DFT results

Within r2SCAN+rVV10, Mo_5 on Ru(0001)-(2×2)-O (0.25 ML, hcp sites) (lowest heaped or upright form) (remark: the slab's magnetism may be an artefact) is found to have a shortest Mo-Mo distance in the cluster of 2.34 Å, a shortest distance to a surface O atom of 2.03 Å, a qB(cluster) of 2.11 e, a ms of the cluster (Hirshfeld, net) of 0.0 Bohr magnetons and an adhesion energy from a single-point free-cluster reference at the supported geometry (positive if bound) of 12.88 eV.

Within r2SCAN+rVV10, Mo3 cluster on Cu(111) (lowest flat-lying form) is found to have a shortest Mo-Mo distance in the cluster of 2.28 Å, a shortest distance to a surface Cu atom of 2.52 Å, a qB(cluster) of 0.82 e, a ms of the cluster (Hirshfeld, net) of 0.0 Bohr magnetons and an adhesion energy from a single-point free-cluster reference at the supported geometry (positive if bound) of 7.67 eV.